Calculated properties

LiLa₂FeO₆ in R-3, Bi substitutional on Fe, 1 in every 4 substituted by HSE06 (remark: not the ground state) → substitution energy E_sub 2.21 eV
Zr₆IrSn₂ in P-62m, In substitutional on Sn, 1 in every 6 substituted by PBEsol → substitution energy E_sub 0.85 eV